According to rev-vdW-DF2, adsorbed SiH3I on Si-terminated C54-TiSi2(111) (remark: a pose with a barely broken bond is lower; some starts fell apart, so it may be short-lived) has a zero-point energy change on adsorption of 0.02 eV, a net Bader charge on the adsorbate of -0.01 e, a work function change on adsorption (one adsorbate per 1.36 nm²) of -0.14 eV and a highest harmonic wavenumber of the adsorbate of 2185 cm-1.
At the vdW-DF2 level, N2H4 at the θ-TaN(0001) surface, fully NH-terminated on the next N sites (coverage 1.12 per nm², intact) (remark: not checked against measurements; an idealized termination) shows an adsorption energy (negative if bound) of -0.30 eV.